First-principles data

Within BEEF-vdW, a neutral Mg-on-Co antisite in MgRuCo2C in P4/mmm (30-atom cell) is found to have an average DOS within approximately ±0.4 eV of the Fermi level of 0.865 states/eV per atom, a spin polarization near E<sub>F</sub> of -34.39 %, a total spin magnetic moment of the cell of 8.186 μ_B and a maximum site-projected spin moment of 0.972 μ_B.
Within r2SCAN, a neutral zinc antisite on the palladium site (Zn<sub>Pd</sub>) in Ge2 La1 Pd1 Zn1 in I-4m2 (25-atom simulation cell) (remark: doubtful: the average over energy may be far from the value at the Fermi level itself, and can even change the other way) is found to have an average DOS within approximately ±0.4 eV of the Fermi level of 0.234 states/eV per atom.